## Be5Te3Se2 [I-4m2]
r²SCAN results
powder SHG coefficient: 4.50 pm/V
maximum SHG coefficient d for parallel pump and harmonic polarizations: 6.15 pm/V
nonlinear optical Miller delta δ_M: 0.028 pm/V

## Ge1 Sc4 Te4 [C2/m]
r2SCAN+rVV10 results
centroid of the phonon DOS: 148 1/cm
Debye characteristic temperature from the first moment of the phonon spectrum: 284 K
largest frequency gap in the phonon band structure: 0 1/cm
ZPE: 27.5 meV atom⁻¹
constant-volume specific heat capacity at 298 K: 0.280 kJ/(kg K)